Computed values

Crystal & Symmetry & Method & Remark & Second-highest principal plasma energy divided by the highest \\
\hline
SrTa4O8 & R3m & r2SCAN meta-GGA & only rough, in a semimetal & 1 \\